Calculated properties

Formula, Case, Theory, Remark, "E(+2/+1) − E_V, with E_V of amorphous Al2O3 [eV]"
"O vacancy with 2 neighboring O replaced by 2 N, near the a-Al2O3/a-SiO2 interface", 1.2 Å into the amorphous Al2O3 from interface 1, HSE06, one site in one model; the glass itself may hold the carrier; includes a wider rearrangement of the stack; this method missed its lab check, 0.23